First-principles data

Q: What does PBEsol on HSE06 geometries give for the zirconium–zirconium complex (Zr_Hf–Zr_Hf) in orthorhombic hafnium(IV) oxide (HfO2) (Pca2_1) (charge -1, spin 1/2, about C1 symmetry, nucleus: O with 2 Hf at 2.01 to 2.08 Å and 1 Zr at 2.19 Å, 3.58 Å from the atom with the most spin) (remark: the electron may be partly the host's own)?
A: The isotropic ¹⁷O HFCC is -13.5 MHz, the anisotropic part b of the ¹⁷O hyperfine interaction (A∥ = a_iso + 2b) is -3.90 MHz, the electric quadrupole interaction constant eQV_zz/h of O-17 is 1.51 MHz and the Voronoi spin population of the atom is 0.057 electrons.